First-principles data

## BeZnSi2P4 (I-4), temperature: 600, bands: hse06, doping: 19
Boltzmann transport with scattering in proportion to the density of states (r²SCAN's bands fitted to HSE06's, with spin-orbit coupling) results
Seebeck coefficient at 600 K and an electron concentration of 10¹⁹ cm⁻³ (scattering rate proportional to the DOS): -328 μV/K
Seebeck coefficient at 600 K and a hole concentration of 10¹⁹ cm⁻³ (scattering rate proportional to the DOS): 379 μV/K

## Cu2ZnSiTe4 (I-4), temperature: 600, bands: hse06, doping: 19
Boltzmann transport with scattering in proportion to the density of states (r²SCAN's bands fitted to HSE06's, with spin-orbit coupling) results
Seebeck coefficient at 600 K and an electron concentration of 10¹⁹ cm⁻³ (scattering rate proportional to the DOS): -245 μV/K
Seebeck coefficient at 600 K and a hole concentration of 10¹⁹ cm⁻³ (scattering rate proportional to the DOS): 273 μV/K

## Sr3P4 (Fdd2), temperature: 600, bands: hse06, doping: 19
Boltzmann transport with scattering in proportion to the density of states (r²SCAN's bands fitted to HSE06's, with spin-orbit coupling) results
Seebeck coefficient at 600 K and an electron concentration of 10¹⁹ cm⁻³ (scattering rate proportional to the DOS): -369 μV/K
Seebeck coefficient at 600 K and a hole concentration of 10¹⁹ cm⁻³ (scattering rate proportional to the DOS): 515 μV/K

## BiTaO4 (Pnna), temperature: 600, bands: hse06, doping: 19
Boltzmann transport with scattering in proportion to the density of states (r²SCAN's bands fitted to HSE06's, with spin-orbit coupling) results
Seebeck coefficient at 600 K and an electron concentration of 10¹⁹ cm⁻³ (scattering rate proportional to the DOS): -411 μV/K
Seebeck coefficient at 600 K and a hole concentration of 10¹⁹ cm⁻³ (scattering rate proportional to the DOS): 553 μV/K

## RhSnS (P2_1/c), temperature: 600, bands: hse06, doping: 19
Boltzmann transport with scattering in proportion to the density of states (r²SCAN's bands fitted to HSE06's, with spin-orbit coupling) results
Seebeck coefficient at 600 K and an electron concentration of 10¹⁹ cm⁻³ (scattering rate proportional to the DOS): -313 μV/K
Seebeck coefficient at 600 K and a hole concentration of 10¹⁹ cm⁻³ (scattering rate proportional to the DOS): 325 μV/K

## BiSb3Te6 (R3m), temperature: 600, bands: hse06, doping: 19
Boltzmann transport with scattering in proportion to the density of states (r²SCAN's bands fitted to HSE06's, with spin-orbit coupling) results
Seebeck coefficient at 600 K and an electron concentration of 10¹⁹ cm⁻³ (scattering rate proportional to the DOS): 10 μV/K
Seebeck coefficient at 600 K and a hole concentration of 10¹⁹ cm⁻³ (scattering rate proportional to the DOS): 77 μV/K

## Bi2Te2Se (R-3m), temperature: 600, bands: hse06, doping: 19
Boltzmann transport with scattering in proportion to the density of states (r²SCAN's bands fitted to HSE06's, with spin-orbit coupling) results
Seebeck coefficient at 600 K and an electron concentration of 10¹⁹ cm⁻³ (scattering rate proportional to the DOS): -276 μV/K
Seebeck coefficient at 600 K and a hole concentration of 10¹⁹ cm⁻³ (scattering rate proportional to the DOS): 257 μV/K

## chalcostibite CuSbS2, temperature: 600, bands: hse06, doping: 19
Boltzmann transport with scattering in proportion to the density of states (r²SCAN's bands fitted to HSE06's, with spin-orbit coupling) results
Seebeck coefficient at 600 K and an electron concentration of 10¹⁹ cm⁻³ (scattering rate proportional to the DOS): -454 μV/K
Seebeck coefficient at 600 K and a hole concentration of 10¹⁹ cm⁻³ (scattering rate proportional to the DOS): 490 μV/K

## Th3PN3 (R3m), temperature: 600, bands: hse06, doping: 19
Boltzmann transport with scattering in proportion to the density of states (r²SCAN's bands fitted to HSE06's, with spin-orbit coupling) results
Seebeck coefficient at 600 K and an electron concentration of 10¹⁹ cm⁻³ (scattering rate proportional to the DOS): -354 μV/K
Seebeck coefficient at 600 K and a hole concentration of 10¹⁹ cm⁻³ (scattering rate proportional to the DOS): 318 μV/K

## Na2PdO2 (Immm), temperature: 600, bands: hse06, doping: 19
Boltzmann transport with scattering in proportion to the density of states (r²SCAN's bands fitted to HSE06's, with spin-orbit coupling) results
Seebeck coefficient at 600 K and an electron concentration of 10¹⁹ cm⁻³ (scattering rate proportional to the DOS): -417 μV/K
Seebeck coefficient at 600 K and a hole concentration of 10¹⁹ cm⁻³ (scattering rate proportional to the DOS): 518 μV/K